According to DFT-r2SCAN, aluminum nitride (AlN) [P6₃mc] (hexagonal wurtzite, compressive loading parallel to [10-10], cell otherwise free to deform) has a transverse strain ε⊥ orthogonal to [-12-10] and the load under an applied compressive strain of 12% of 0.7 %, a transverse strain ε⊥ orthogonal to [-12-10] and the load under an applied compressive strain of 14% of 0.2 %, a transverse strain ε⊥ orthogonal to [-12-10] and the load under an applied compressive strain of 15% of -0.1 % and a transverse strain ε⊥ orthogonal to [-12-10] and the load under an applied compressive strain of 16% of -0.6 %. At the DFT-r2SCAN level, germanium (Ge) [Fd-3m] (stretched along [100] with all other stress components relaxed to a constant 2 GPa hydrostatic tension, stress and strain in excess of their hydrostatic values) shows a transverse strain along [010] at 30% tensile strain of -4.0 % and a transverse strain along [010] at 32.5% tensile strain of -5.0 %. At the DFT-r2SCAN level, barium titanate (BaTiO₃) [P4mm] (tetragonal perovskite structure, in tension along [001], other stresses relaxed) (remark: in r2SCAN the structure is unstable, or nearly so, even before it's strained; the structure may change to another form before the highest stress) shows a transverse strain along [100] at 27.5% tensile strain of -5.0 %, a transverse strain along [100] at 30% tensile strain of -5.4 %, a transverse strain along [100] at 32.5% tensile strain of -5.8 %, a transverse strain along [100] at 35% tensile strain of -6.1 %, a transverse strain along [100] at 37.5% tensile strain of -6.5 % and a transverse strain along [100] at 40% tensile strain of -6.8 %. At the DFT-r2SCAN level, Ta [Im-3m] (in tension along [211], other stresses relaxed) shows a transverse strain along [01-1] at 1% tensile strain of -0.4 %, a transverse strain along [01-1] at 2.5% tensile strain of -1.0 %, a transverse strain along [01-1] at 5% tensile strain of -1.9 %, a transverse strain along [01-1] at 7.5% tensile strain of -2.7 %, a transverse strain along [01-1] at 8.8% tensile strain of -3.5 % and a transverse strain along [01-1] at 10% tensile strain of -4.3 %. According to DFT-r2SCAN, silica (SiO₂) [P3₁21] (alpha-quartz, compressed in the [2-1-10] direction with the remaining stresses relaxed to zero) has a transverse strain along [01-10] at 0.8% compressive strain of 0.2 %, a transverse strain along [01-10] at 2% compressive strain of 0.4 %, a transverse strain along [01-10] at 4% compressive strain of 0.8 %, a transverse strain along [01-10] at 6% compressive strain of 1.3 %, a transverse strain along [01-10] at 8% compressive strain of 1.7 % and a transverse strain along [01-10] at 10% compressive strain of 2.3 %. At the DFT-r2SCAN level, nickel monosilicide (NiSi) [Pnma] (MnP-type, b < a < c, uniaxial compression along [010], all other stress components relaxed) shows a transverse strain ε⊥ orthogonal to [100] and the load under an applied compressive strain of 6% of 2.7 %. According to DFT-r2SCAN, MoSi2 [I4/mmm] (C11b structure, in tension along [100], other stresses relaxed) (remark: past the first instability in r2SCAN) has a transverse strain along [010] at 15% tensile strain of -3.1 %, a transverse strain along [010] at 16.4% tensile strain of -3.6 %, a transverse strain along [010] at 17.5% tensile strain of -4.4 %, a transverse strain along [010] at 18.1% tensile strain of -4.8 %, a transverse strain along [010] at 18.8% tensile strain of -5.7 % and a transverse strain along [010] at 20% tensile strain of -7.5 %. At the DFT-r2SCAN level, molybdenum (Mo) [Im-3m] (under uniaxial tension along [110], all other stress components relaxed) shows a transverse strain perpendicular to the loading direction and to [001] at 15% tensile strain of -4.8 %, a transverse strain perpendicular to the loading direction and to [001] at 17.5% tensile strain of -5.2 % and a transverse strain perpendicular to the loading direction and to [001] at 20% tensile strain of -5.6 %.